Q: What does ωB97M-V//ωB97X-D3(BJ) give for cleavage of free SnH2(NH2)⁺ into SnH(NH2) and H with the charge retained on the H fragment (remark: not checked against measurements)?
A: The dissociation energy at 0 K is 8.03 eV.

Task: estimate the ωB97M-V//ωB97X-D3(BJ) result for the gas-phase dissociation GeF4(NH3)⁺ (in loosely held pieces) → GeF3(NH3)⁺ + F (remark: not checked against measurements).
Answer: dissociation energy at 0 K 1.84 eV

Q: What does ωB97M-V//ωB97X-D3(BJ) give for the gas-phase dissociation Rh(MeCp)(C2H4)⁺ → Rh(MeCp) + C2H4⁺ (remark: not checked against measurements)?
A: The dissociation energy at 0 K is 5.54 eV.

Q: What does ωB97M-V//ωB97X-D3(BJ) give for the gas-phase dissociation Ti(OtBu)⁻ → Ti⁻ + OtBu (remark: not checked against measurements; unsure, as CCSD(T) disagrees)?
A: The dissociation energy at 0 K is 4.66 eV.

Task: estimate the ωB97M-V//ωB97X-D3(BJ) result for the gas-phase dissociation Zr(OMe)4(OH2)⁺ → Zr(OMe)4⁺ + H2O (remark: not checked against measurements).
Answer: dissociation energy at 0 K 1.10 eV

Task: estimate the ωB97M-V//ωB97X-D3(BJ) result for the gas-phase dissociation of the weakly bound complex C2H5I⁻ into CH3CHI and H⁻ (parent molecule: iodoethane) (remark: not checked against measurements).
Answer: dissociation energy at 0 K 4.21 eV

Q: What does ωB97M-V//ωB97X-D3(BJ) give for the O⁻ + AlF dissociation channel of isolated AlOF⁻ (remark: not checked against measurements)?
A: The dissociation energy at 0 K is 4.03 eV.

Q: What does ωB97M-V//ωB97X-D3(BJ) give for the gas-phase dissociation Ru(C6H6)(cod)⁺ → Ru(cod) + C6H6⁺ (cod: 1,5-cyclooctadiene) (remark: not checked against measurements)?
A: The dissociation energy at 0 K is 5.52 eV.

Q: What does ωB97M-V//ωB97X-D3(BJ) give for the F⁻ + CFBr2 dissociation channel of isolated CF2Br2⁻ (remark: not checked against measurements)?
A: The dissociation energy at 0 K is 2.71 eV.

Task: estimate the ωB97M-V//ωB97X-D3(BJ) result for the gas-phase dissociation AlMe(NEtMe)⁺ → AlMe⁺ + NEtMe (remark: not checked against measurements).
Answer: dissociation energy at 0 K 4.19 eV

Task: estimate the ωB97M-V//ωB97X-D3(BJ) result for the gas-phase dissociation MoOCl(NMe2)⁺ → MoOCl + NMe2⁺ (remark: not checked against measurements; a ground state's spin is unsure; the ion is taken intact, though it has a lower isomer).
Answer: dissociation energy at 0 K 4.64 eV

Q: What does ωB97M-V//ωB97X-D3(BJ) give for the H⁻ + SnCl dissociation channel of isolated SnHCl⁻ (remark: not checked against measurements)?
A: The dissociation energy at 0 K is 3.15 eV.

Task: estimate the ωB97M-V//ωB97X-D3(BJ) result for the gas-phase dissociation MoOCl(NMe2)⁻ → MoCl(NMe2)⁻ + O (remark: not checked against measurements; a ground state's spin is unsure).
Answer: dissociation energy at 0 K 6.82 eV

Task: estimate the ωB97M-V//ωB97X-D3(BJ) result for the gas-phase dissociation ZrOI2⁻ → ZrI2⁻ + O (remark: not checked against measurements; a ground state's spin is unsure).
Answer: dissociation energy at 0 K 8.12 eV

Task: estimate the ωB97M-V//ωB97X-D3(BJ) result for the gas-phase Br-loss channel [AlBr3(CO)]⁺ → [AlBr2(CO)]⁺ + Br (remark: not checked against measurements).
Answer: dissociation energy at 0 K 1.15 eV

Task: estimate the ωB97M-V//ωB97X-D3(BJ) result for the gas-phase dissociation styrene⁺ → C8H7⁺ (SMILES [CH]=Cc1ccccc1) (rearranged) + H (remark: not checked against measurements).
Answer: dissociation energy at 0 K 2.73 eV

Q: What does ωB97M-V//ωB97X-D3(BJ) give for the gas-phase dissociation tBuCl⁺ → tBu⁺ + Cl (parent molecule: tert-butyl chloride) (remark: not checked against measurements; the ion is at best metastable)?
A: The dissociation energy at 0 K is -0.09 eV.

Task: estimate the ωB97M-V//ωB97X-D3(BJ) result for the gas-phase dissociation InMeF2⁺ → InF2⁺ + CH3 (remark: not checked against measurements).
Answer: dissociation energy at 0 K 1.21 eV

Q: What does ωB97M-V//ωB97X-D3(BJ) give for the gas-phase dissociation SnH3Ph⁻ → SnH3 + Ph⁻ (remark: not checked against measurements; the ion is at best metastable)?
A: The dissociation energy at 0 K is 1.87 eV.

Task: estimate the ωB97M-V//ωB97X-D3(BJ) result for the gas-phase dissociation TiCl3(OPh)⁻ → TiCl3⁻ + OPh (remark: not checked against measurements).
Answer: dissociation energy at 0 K 3.60 eV

Q: What does ωB97M-V//ωB97X-D3(BJ) give for the gas-phase dissociation HfMe⁺ → Hf + CH3⁺ (remark: not checked against measurements; spin-contaminated; an atom's spin-orbit lowering may be too small)?
A: The dissociation energy at 0 K is 6.34 eV.

Task: estimate the ωB97M-V//ωB97X-D3(BJ) result for the gas-phase dissociation nPrSH⁻ (in loosely held pieces) → CH2CH2SH + CH3⁻ (parent molecule: 1-propanethiol) (remark: not checked against measurements; the ion is at best metastable).
Answer: dissociation energy at 0 K 3.05 eV

Q: What does ωB97M-V//ωB97X-D3(BJ) give for cleavage of free GeH2(PH3)⁺ into GeH(PH3) and H with the charge retained on the H fragment (remark: not checked against measurements)?
A: The dissociation energy at 0 K is 8.75 eV.

Q: What does ωB97M-V//ωB97X-D3(BJ) give for the gas-phase reaction GaH3(NH3)⁻ (weakly bound complex) → GaH3⁻ + NH3 (remark: not checked against measurements; the ion is at best metastable; a dipole-bound anion wouldn't show in this basis)?
A: The dissociation energy at 0 K is 0.22 eV.